Calculated properties

With r2SCAN, we obtain for SnSiGe₂ [Pm, no. 6] (+1% strain applied along the [010] axis) a longest Si bond length in the first coordination shell of 2.560 angstrom and a mean lateral strain ε_lat of -0.204 %.